[r²SCAN] SrPbSeO₆ [P312, #149]: electron band mass = 0.42 m_e
[MS0] HgZn₅S₄Te₂ [R3, #146]: electron band mass = 0.14 m_e
[r²SCAN] ordered Ba₀.₅Sr₀.₅Te [R3m, #160]: electron band mass = 0.52 m_e
[PBEsol] Na₂PbGeS₄ [I-42m, #121] (remark: doubtful): electron band mass = 0.47 m_e
[HSE06] ordered Zn₂Ta₀.₅Nb₀.₅N₃ [Cm, #8]: electron band mass = 0.72 m_e
[optB86b-vdW+U] ordered HgMo₀.₅W₀.₅O₄ [C2, #5]: electron band mass = 0.77 m_e
[r²SCAN] ordered Si₁.₅Ge₁.₅N₄ [Cc, #9]: electron band mass = 0.38 m_e
[TM] NaBaAgPbSe4 [I-4]: electron band mass = 0.28 m_e
[LDA] Cs₂TlInI₄ [P2/m, #10]: electron band mass = 0.39 m_e
[r²SCAN+D3(BJ)-ATM] BaSrInAsO6 [F-43m]: electron band mass = 0.19 m_e
[TASK] Cs2TeO4 [I4/mmm]: electron band mass = 0.77 m_e
[WC] MgLaAgP₂ [P3m1, #156]: electron band mass = 0.52 m_e
[AM05] NaC₂Se₂ [C2/m, #12] (remark: doubtful): electron band mass = 1.56 m_e
[PBEsol] Ba₃La₄Se₉ [R3, #146]: electron band mass = 1.05 m_e
[LDA] RbAgSnCl₆ [P312, #149]: electron band mass = 0.82 m_e
[r²SCAN] ordered CsK₁.₅Na₀.₅H₂Br [Amm2, #38]: electron band mass = 0.56 m_e
[N12] Mg₆S₅ [C2/m, #12]: electron band mass = 0.30 m_e
[r²SCAN+D3(BJ)-ATM] ordered Mg₀.₄Zn₀.₂Cd₀.₄O [Imm2, #44]: electron band mass = 0.24 m_e
[HSE06] chalcopyrite In₀.₅Ga₀.₅Sb: electron band mass = 0.02 m_e [observed: In0.5Ga0.5Sb (alloy, F-43m): electron mass 0.05 m_e (polycrystal, 4.3e+18 carriers per cm³, 300 K, n-type, infrared reflectivity)]
[SCAN+rVV10] AgMg₂InO₄ [I-42m, #121]: electron band mass = 0.25 m_e
[SCAN+rVV10] CsMg2Cd2P3 [R-3m]: electron band mass = 0.33 m_e
[r²SCAN+rVV10] K₂CaCdSb₂ [P-4m2, #115]: electron band mass = 0.14 m_e
[LDA] K2MgGeSe4 [I-42m]: electron band mass = 0.44 m_e
[PBEsol] ordered Mg₀.₈₇₅Hg₀.₁₂₅O [R-3m, #166]: electron band mass = 0.68 m_e